{"formula": "ordered Mg₀.₈Hg₀.₂Se", "sg": "P3m1", "xc": "r2SCAN+rVV10", "net moment [μB/atom]": 0.00}
{"formula": "Sb₂TeSe₂", "sg": "R3̄m", "xc": "r2SCAN+rVV10", "net moment [μB/atom]": 0.00}
{"formula": "VSn₂LiO₆", "sg": "P2₁/c", "xc": "r2SCAN+U", "net moment [μB/atom]": 0.00}
{"formula": "Zr5N2", "sg": "C2/c", "xc": "r2SCAN+rVV10", "net moment [μB/atom]": 0.00}
{"formula": "Ru₃Ba₂O₈", "sg": "C2/m", "xc": "r²SCAN", "net moment [μB/atom]": 0.00}
{"formula": "Fe₁₅VP₆₄", "sg": "C2", "xc": "r²SCAN", "remark": "the magnetic order is undecided", "net moment [μB/atom]": 0.04}
{"formula": "KGe₂N₃", "sg": "Cmc2₁", "xc": "HSE06+D3", "net moment [μB/atom]": 0.00}
{"formula": "Cd₄HoCa", "sg": "Immm", "xc": "r²SCAN", "remark": "4f moments left out", "net moment [μB/atom]": 0.00}
{"formula": "In₃CuP₂Te₂", "sg": "P4̄m2", "xc": "r2SCAN+rVV10", "net moment [μB/atom]": 0.00}
{"formula": "Fe3Co2Ga3", "sg": "R3m", "xc": "r²SCAN", "net moment [μB/atom]": 1.24}
{"formula": "Ba2TeSe3", "sg": "Immm", "xc": "r2SCAN+rVV10", "net moment [μB/atom]": 0.00}
{"formula": "BiInTi₆", "sg": "Pm3̄", "xc": "r²SCAN", "net moment [μB/atom]": 0.86}